Compound & Symmetry & System & Theory & Result & experimental value \\
\hline
Cr$_{2}$InGaO$_{6}$ (chromium indium gallium oxide) & Pm, monoclinic & - & BEEF-vdW & largest spin moment on one atom 2.885 μB & - \\
AlB$_{4}$N$_{3}$P$_{2}$ & R3m, rhombohedral & biaxial ε$_{∥}$ = -2%, (0001) plane & r2SCAN & lowest optical phonon at the zone centre (negative if imaginary) 162.4 cm⁻¹ & - \\
KNaTl$_{2}$I$_{4}$ (potassium sodium thallium iodide) & P2/m, monoclinic & ε_[100] = +1.5%, uniaxial & GW (G0W0@r2SCAN) & calculated band gap 4.5 eV & - \\
ReFeB$_{2}$ (rhenium iron boride) & Amm2, orthorhombic & cell parameters taken from MnFeB$_{2}$ & WC & density of states within about 0.2 eV of the Fermi level 0.722 states/eV per atom; mean Fermi velocity 2.938 10⁵ m/s; spin polarisation near the Fermi level -35.80 %; largest spin moment on one atom 1.127 μB & - \\
Al5PN2Sb2 & Imm2 & - & LDA & formation energy -0.5 eV per atom & - \\
fluorite CaF$_{2}$ & - & ε_[111] = -1.5%, uniaxial & HSE06 & calculated band gap 9.4 eV & unstrained CaF2 (Fm-3m): band gap = 12.1 eV \\
Ta$_{2}$SiGe$_{3}$ & P3m1, trigonal & - & optPBE-vdW & formation energy 0.7 eV per atom & - \\
CuAlF$_{5}$ (copper aluminum fluoride) & Immm, orthorhombic & - & PBEsol & magnetic moment 0.1 μB per atom & - \\